First-principles data

- NbMoAlC (P6₃mc), Cr-for-Mo substitution, sublattice concentration 1/8: mBEEF (remark: doubtful: it includes the strain energy of another functional's geometry) substitution energy 0.6 eV
- CdHgZn₂S₄ (Pm), Ga-for-Cd substitution, sublattice concentration 1/4: r²SCAN+rVV10 (remark: doubtful: it includes the strain energy of another functional's geometry) substitution energy 0.8 eV
- Sc2InAlN4 (Cmmm), Ca substituting for Sc, 1 in 8: revTPSS (remark: doubtful: it includes the strain energy of another functional's geometry) substitution energy 3.5 eV
- pyrite-type PbO2 (Pa-3), Sn substituting for Pb, 1 in 16: GAM substitution energy -2.2 eV
- CrHfAs₂ (P3̄m1), Zr-for-Hf substitution, sublattice concentration 1/8: PBEsol substitution energy -0.3 eV
- Tl₂ReCl₆ (Fm3̄m), Pb-for-Tl substitution, sublattice concentration 1/8: LDA (remark: not the ground state; doubtful: it includes the strain energy of another functional's geometry) substitution energy 0.2 eV
- Nb₂C (niobium hemicarbide) (Pnma), Ge-for-C substitution, sublattice concentration 1/8: AM05 (remark: doubtful: it includes the strain energy of another functional's geometry) substitution energy 3.6 eV
- Sr₂ScBiO₆ (P2₁/c), Ba-for-Sr substitution, sublattice concentration 1/8: optB88-vdW (remark: doubtful: it includes the strain energy of another functional's geometry) substitution energy 0.2 eV